DFT (r2SCAN) gives ErPd2Si (No. 62) a reflectance (450 nm) of 48 %, a reflectance (550 nm) of 52 %, a reflectance (633 nm) of 53 % and a reflectance (650 nm) of 52 %.
DFT (r2SCAN) predicts that MoPd5Cu4 (No. 123) has a reflectance (450 nm) of 60 %, a reflectance (550 nm) of 61 %, a reflectance (633 nm) of 63 % and a reflectance (650 nm) of 63 %.
DFT (r2SCAN) gives YCuGa3 (No. 107) a reflectance (450 nm) of 56 %, a reflectance (550 nm) of 62 %, a reflectance (633 nm) of 60 % and a reflectance (650 nm) of 58 %.
DFT (r2SCAN) gives Sr6Zn5Ga (Cmmm) a reflectance (450 nm) of 64 %, a reflectance (550 nm) of 63 %, a reflectance (633 nm) of 63 % and a reflectance (650 nm) of 62 %.
DFT (r2SCAN) predicts that Hf2ZrIn (I4/mmm) has a reflectance (450 nm) of 51 %, a reflectance (550 nm) of 57 %, a reflectance (633 nm) of 53 % and a reflectance (650 nm) of 52 %.
DFT (r2SCAN) gives Ti4C3N (R-3m) a reflectance (450 nm) of 45 %, a reflectance (550 nm) of 43 %, a reflectance (633 nm) of 37 % and a reflectance (650 nm) of 37 %.
DFT (r2SCAN) gives In6GaSn5 (No. 71) a reflectance (450 nm) of 85 %, a reflectance (550 nm) of 85 %, a reflectance (633 nm) of 86 % and a reflectance (650 nm) of 86 %.
DFT (r2SCAN) gives Na3AuGe4 (No. 59) a reflectance (450 nm) of 44 %, a reflectance (550 nm) of 41 %, a reflectance (633 nm) of 43 % and a reflectance (650 nm) of 43 %.
DFT (r2SCAN) gives Y2ScZnN (P4/mmm) a reflectance (450 nm) of 47 %, a reflectance (550 nm) of 46 %, a reflectance (633 nm) of 45 % and a reflectance (650 nm) of 46 %.
DFT (r2SCAN) predicts that Mn3Ga (No. 225) has a reflectance (450 nm) of 43 %, a reflectance (550 nm) of 35 %, a reflectance (633 nm) of 40 % and a reflectance (650 nm) of 41 %.
DFT (r2SCAN) predicts that Fe3Ni2Pd (No. 65) has a reflectance (450 nm) of 57 %, a reflectance (550 nm) of 63 %, a reflectance (633 nm) of 64 % and a reflectance (650 nm) of 64 %.
DFT (r2SCAN) predicts that Ti3NbIr2 (No. 65) has a reflectance (450 nm) of 56 %, a reflectance (550 nm) of 65 %, a reflectance (633 nm) of 67 % and a reflectance (650 nm) of 67 %.
DFT (r2SCAN) predicts that Zr3PdIn4 (P4/mmm) has a reflectance (450 nm) of 47 %, a reflectance (550 nm) of 46 %, a reflectance (633 nm) of 49 % and a reflectance (650 nm) of 49 %.
DFT (r2SCAN) gives SrNi6Si4 (No. 187) a reflectance (450 nm) of 42 %, a reflectance (550 nm) of 52 %, a reflectance (633 nm) of 51 % and a reflectance (650 nm) of 51 %.
DFT (r2SCAN) gives Zr3RhPd2Zn3 (No. 189) a reflectance (450 nm) of 54 %, a reflectance (550 nm) of 53 %, a reflectance (633 nm) of 51 % and a reflectance (650 nm) of 51 %.
DFT (r2SCAN) gives Sc2NiRh3 (No. 166) a reflectance (450 nm) of 66 %, a reflectance (550 nm) of 67 %, a reflectance (633 nm) of 68 % and a reflectance (650 nm) of 67 %.
DFT (r2SCAN) gives Y4Pd6Pt7 (No. 229) a reflectance (450 nm) of 55 %, a reflectance (550 nm) of 54 %, a reflectance (633 nm) of 59 % and a reflectance (650 nm) of 60 %.
DFT (r2SCAN) predicts that Ca2CuAu3Ga4 (P-4m2) has a reflectance (450 nm) of 63 %, a reflectance (550 nm) of 71 %, a reflectance (633 nm) of 68 % and a reflectance (650 nm) of 66 %.
DFT (r2SCAN) gives TiNi9Si2 (P4/mmm) a reflectance (450 nm) of 60 %, a reflectance (550 nm) of 61 %, a reflectance (633 nm) of 68 % and a reflectance (650 nm) of 68 %.
DFT (r2SCAN) gives Hf2PdZn3 (No. 69) a reflectance (450 nm) of 50 %, a reflectance (550 nm) of 57 %, a reflectance (633 nm) of 59 % and a reflectance (650 nm) of 58 %.
DFT (r2SCAN) gives NiAu6Zn12 (R-3m) a reflectance (450 nm) of 72 %, a reflectance (550 nm) of 74 %, a reflectance (633 nm) of 70 % and a reflectance (650 nm) of 69 %.
DFT (r2SCAN) predicts that Sm3Ru (No. 62) has a reflectance (450 nm) of 58 %, a reflectance (550 nm) of 56 %, a reflectance (633 nm) of 54 % and a reflectance (650 nm) of 54 %.
DFT (r2SCAN) gives Mg4Rh2Ag3 (No. 164) a reflectance (450 nm) of 51 %, a reflectance (550 nm) of 57 %, a reflectance (633 nm) of 67 % and a reflectance (650 nm) of 68 %.
DFT (r2SCAN) predicts that BaSrPt2Sn4 (Amm2) has a reflectance (450 nm) of 44 %, a reflectance (550 nm) of 43 %, a reflectance (633 nm) of 44 % and a reflectance (650 nm) of 44 %.